AlN(0001) with 0.75 F per top-layer Al atom, Cl atom (bonded to Al) of intact adsorbed AlCl3, adsorption density 1.00 nm⁻² by PBEsol ΔSCF on r²SCAN+rVV10 geometries (remark: its lab check passed, but had no case like this; the slab has an unscreened polarization field; partly dissociated, with a bond stretched by over 18%; the slab's own field lowers the top's lines by roughly 0.55 eV against the substrate's; at best metastable, as a reacted form is lower; a bond of the surface opens) → core-level Cl 2p3/2 binding energy (from the vacuum level of the adsorbate-free surface, calibrated to one measured line) 205.29 eV
CH₄ adsorbed on low-cristobalite SiO₂(101) with a surface OCH₃ density of 4.9 nm⁻², undissociated, 0.61 molecules/nm² by ωB97M-V//r²SCAN+rVV10 (remark: not checked against measurements) → adsorption energy (negative if bound) -0.15 eV
GeSe₂ in the amorphous state, one CO2 molecule, at the bottleneck of one simulation cell, centered 2.42 Å from the nearest atom of the unperturbed glass, shortest guest–host contact O···Se 2.83 Å by r²SCAN+rVV10 (remark: not checked against measurements; a learned potential made the glass) → barrier to permeation (highest point of the easiest path through the glass, relative to the free gas) 0.73 eV, barrier to diffusion (highest point of the easiest path through the glass, relative to the lowest site) 1.00 eV, zero-point correction to the barrier to permeation 0.02 eV
gas-phase dissociative ionization e⁻ + Co(acac)(C4H6) → Co(C4H6)⁺ + acac + 2 e⁻, acac: acetylacetonato, ligand: butadiene by PBE0-D3(BJ)//ωB97X-D3(BJ) (remark: not checked against measurements) → thermochemical threshold energy at 0 K 10.67 eV
wolfram (W) (Im3̄m), step along the [011̄] direction, of the type produced by an offcut toward (111), on the (211)-oriented surface, vicinal (322), 9.1 Å terraces, step height 1 ML, no reconstruction, avg. over W sites with CN = 8 for r_cut = 3.28 Å by DFT-PBEsol → outward displacement from the bulk site (normal to the vicinal surface) -0.17 Å, mean change in its bond lengths from the bulk -3.0 %, centre of its occupied d states (relative to the Fermi level) -2.27 eV
In-Ga-O in the amorphous phase (In:Ga at. ratio 3:1), In atom (bonded to 6 O; 3.77 Å from the defect) at interstitial H (charge -1; as H on metal; nearest metals Ga at 1.7 Å, In at 2.3 Å, Ga at 2.9 Å, Ga at 3.2 Å and In at 3.3 Å) by LAK on r²SCAN geometries (remark: such values missed their lab check, which had only other elements; a learned potential made the glass; usually not the lowest form at this charge) → quadrupole coupling C_Q of ¹¹⁵In 189 MHz
acetylacetonate loss Ir(acac)(CO)₂* → Ir(CO)₂* + acac* over Ir(211) carrying a preadsorbed Si layer of 2.2 per nm², 1.82 nm² cell, acac: acetylacetonate by RPBE//rev-vdW-DF2 (remark: the saddle has no imaginary mode on a rigid slab) → activation barrier from the adsorbed reactant 0.52 eV, energy of the transition state relative to the gas-phase reactant -0.41 eV
Si (Fd-3m), interstitial Zn at the Frank partial of vacancy type, Burgers vector 1/3⟨111⟩, line along ⟨110⟩, fault plane (111), core structure: 5/7 ring, with every atom fourfold, one defect per 15.4 Å of line by DFT-r2SCAN → distance from Zn to its nearest atom (in the bulk, charge +1) 2.46 Å, Löwdin charge of Zn (in the bulk, charge +1) 1.24 e, Hirshfeld moment of Zn (in the bulk, charge +1) 0.15 μB